Compound, Space group, System, Functional, Remark, Result
TaN, P-62m, Mg migration by the interstitial mechanism, optB86b-vdW on r2SCAN geometries, not checked against measurements, migration barrier (along [001]) 0.83 eV; migration barrier (in all three dimensions) 0.94 eV
diffusion of the pair of substitutional Ni and a vacancy on Si sites in bulk C11b MoSi2, -, -, GGA-PBEsol, not checked against measurements, migration barrier 0.44 eV
AlSc, "Pm-3m, cubic", "iron diffusion by exchange with a vacancy, on the Sc sublattice, in a pair with one Sc vacancy", optB86b-vdW on r2SCAN geometries, not checked against measurements; activation energies built on it missed their lab check, migration barrier (in all three dimensions) 1.43 eV; top of the highest hop in which the guest moves (above the lowest guest-vacancy pair) 1.43 eV
diffusion of the substitutional Sn–V_Ni complex along the [1-10]-axis Σ3 (111) symmetric tilt grain boundary of NiAl (CsCl type), -, -, r2SCAN meta-GGA, not checked against measurements; a path might leave an antisite behind; a lower path may exist, migration barrier (along [1-10]) 2.82 eV; migration barrier (along [11-2]) 2.82 eV
RhSi, "Pnma, orthorhombic", "germanium diffusing interstitially, b is the shortest and c the longest lattice vector", PBEsol on r2SCAN geometries, not checked against measurements, "migration barrier (along [010]) 0.98 eV; migration barrier (within the (100) plane) 1.30 eV; migration barrier (in all three dimensions) 1.92 eV; solution energy at the highest saddle (against bulk Ge) 3.91 eV; energy of the true interstitial above the lowest form, where it takes a host atom's site 0.98 eV; migration barrier as a true interstitial, never resting on a host atom's site 0.92 eV"
AlNTi2, "P63/mmc, hexagonal", "lithium diffusion by exchange with a vacancy, on the Al sublattice, in a pair with one Al vacancy", PBEsol on r2SCAN geometries, not checked against measurements; activation energies built on it missed their lab check, migration barrier (within the (001) plane) 0.80 eV; top of the highest hop in which the guest moves (above the lowest guest-vacancy pair) 0.67 eV
AlRu, "Pm-3m, cubic", "iridium diffusion by exchange with a vacancy, on the Ru sublattice, in a pair with one Ru vacancy", r2SCAN meta-GGA, not checked against measurements; activation energies built on it missed their lab check, migration barrier (in all three dimensions) 2.53 eV; top of the highest hop in which the guest moves (above the lowest guest-vacancy pair) 2.53 eV
diffusion of the substitutional S–V_Rh complex along the [1-10]-axis Σ3 (112) symmetric tilt grain boundary of RhAl (CsCl type), -, -, RPBE, not checked against measurements; a path might leave an antisite behind, "migration barrier (along [11-1]) 3.61 eV; migration barrier in the easiest direction minus the bulk's 0.23 eV; migration barrier in the easiest direction minus the bulk's, plus the segregation energy -1.30 eV"